Compound & Case & Method & Minimum optical phonon frequency ω$_{min}$ at the Γ point (imaginary modes negative) [1/cm] \\
\hline
WSSe & nanosheet, +0.8% in-plane biaxial strain & PBEsol & 201.3 \\